Computed values

When monoclinic KLiNbO₆Ta in C2 is calculated with DFT (PBEsol) (remark: doubtful: the cell and its end members may not have kept one structure), the alloy formation enthalpy from the C2 parent compounds KLiTa₂O₆ and KLiNb₂O₆ is -1.518 meV per atom.